Simulation summary

Crystal; Method; Remark; Segregation energy relative to the most stable site in bulk Rh (negative = favourable) [eV]
magnesium diffusion along the Σ11 (113)[1-10] symmetric tilt grain boundary in face-centered cubic rhodium; PBEsol; the same calculation in r2SCAN missed its lab check; -0.23